CeB2 in No. 191 / DFT (PBE) / bulk modulus K 151 GPa
MgZrCu2 in No. 225 / DFT (r2SCAN) / bulk modulus K 110 GPa